Simulation summary

- Zr₄MgAlC₂ (P6̄m2): PET-OMat-S (machine-learned potential) bulk modulus 96 GPa
- hcp Tc (P63/mmc): MACE-MPA-0 (machine-learned potential) bulk modulus 292 GPa; vs experiment: bulk modulus = 281 GPa
- MgZn₄O₅ (R3m): rigid-ion Morse (force field) bulk modulus 145 GPa
- MnPd₅Ni₆ (P4/mmm): MACE-MPA-0 (machine-learned potential) bulk modulus 166 GPa
- K₂AuFeH₆ (P4/mmm): PET-OMat-S (machine-learned potential) bulk modulus 36 GPa
- VFe2Si (Fm-3m): GGA-PBEsol bulk modulus 270 GPa
- MoSeTe (P6₃mc): rVV10 bulk modulus 46 GPa
- SrNbO₃ (Pm3̄m), with the lattice vectors of SrFeO₃: GGA-PBEsol bulk modulus 379 GPa